First-principles data

Crystal & Case & Functional & Hirshfeld charge of the reacting H atom (at the transition state) [e] & Hirshfeld charge of the reacting N atom (at the transition state) [e] & Hirshfeld charge of the reacting O atom (at the transition state) [e] & Highest occupied level of the slab (after the step, with any gaseous product gone, relative to vacuum) [eV] & Lowest unoccupied level of the slab (after the step, with any gaseous product gone, relative to vacuum) [eV] \\
\hline
hydroxylated α-cristobalite SiO2(101) (single silanols, 4.9 OH/nm²) & reaction O-SiHCl2* + N2O → O-SiCl2(OH)* + N2 (oxidant's insertion; following O-H* + SiHCl3 → O-SiHCl2* + HCl; the grafted Si is bonded to one O of the surface), cell area 1.63 nm² & r²SCAN+rVV10 & -0.03 & 0.18 & -0.11 & -7.65 & -1.19 \\